| crystal | space group | system | theory | result |
|---|---|---|---|---|
| (010) AlZn2Rh3 surface | Cmmm, #65 | film 12.6 angstroms in thickness | PET-OMAD-S (machine-learned potential) | surface energy 2.09 J/m² |
| Cd8S4SeTe3 | P1, #1 | - | B3LYP | computed max. energy gap near E_F 1.302 eV; computed energy separation between the highest filled and lowest empty states 1.302 eV |
| AlGa2Zr | I-4m2, #119 | neutral Ga antisite on the Al site (GaAl), supercell of 36 atoms | r2SCAN meta-GGA | average outward displacement of the defect's nearest neighbors 0.012 Å; largest displacement magnitude among host-lattice atoms 0.050 Å |
| La5Ge2Te | Fmmm, #69 | - | TM | N(E) within ~0.4 eV of E_F 1.141 states/eV per atom |